Calculated properties

When HgSi$_2$O$_4$Cl$_2$ in R$\bar{3}$m is calculated with r2SCAN+rVV10, the volume is 21.6 Å³ per atom.